First-principles data

We ran r²SCAN on grain-boundary Si in fcc Cu (Σ7 twist, (111) plane) (substituting on the most open Cu site, one solute atom per 1.16 nm²) (remark: this method missed its lab check) and found that its segregation energy from a substitutional site in bulk Cu (negative if bound) is -0.07 eV.